Computed values

Calculations on SnReS3Se (#12) with r2SCAN+D3(BJ) yield an energy of formation of -0.29 eV per atom.
With DFT-r2SCAN, we obtain for Zn7Cu (#69) ((010) biaxial strain, ε = -4.5%) (remark: doubtful: the k-mesh, or the interpolation on it, may be too coarse) a density of states within about 0.2 eV of the Fermi level of 0.253 states/eV per atom.
With PBEsol+SOC, we obtain for V2GaC (#166) a density of states within about 0.2 eV of the Fermi level of 0.615 states/eV per atom and a mean Fermi velocity of 3.166 10⁵ m/s.
Calculations on PbScAuSe3 (P21/m) with MS1 (remark: doubtful: it includes the strain energy of another functional's geometry) yield an energy of formation of -0.86 eV per atom.